According to LAK on r2SCAN geometries, a Ga atom (bonded to 4 O; 3.81 Å from the defect) at an O vacancy (charge 0; the missing O was bonded to 2 Ga and 1 Zn; nearest metals Ga at 2.3 Å, Zn at 2.7 Å, Ga at 3.1 Å, Ga at 3.2 Å and Zn at 3.5 Å) in amorphous InGaZnO4 (remark: such values missed their lab check; a learned potential made the glass; includes a lasting rearrangement of the glass) has a ⁷¹Ga quadrupolar coupling constant C_Q of 11.3 MHz.